First-principles data

| Compound | Space group | Case | Functional | Remark | Result |
|---|---|---|---|---|---|
| tetragonal BaMgLaRuO6 | No. 82 | Sr_Ba, 1 in 4 | r2SCAN | not the ground state | net μ_spin per cell 12 μ_B; maximum spin magnetic moment on a single atom 1.740 μ_B |
| rhombohedral BaPdCuSi (barium palladium copper silicide) | No. 160 | (11-20)-oriented surface, 4.2 Å film | PBEsol | - | surface energy 0.97 J/m² |